{"compound": "monoclinic Ni3AlAg2Cu9", "space_group": "Cm", "method": "LDA", "remark": "doubtful: it includes the strain energy of another functional's geometry", "formation energy referenced to the R3m phases of NiAgCu3 and NiAlCu3 [meV/atom]": -36.86}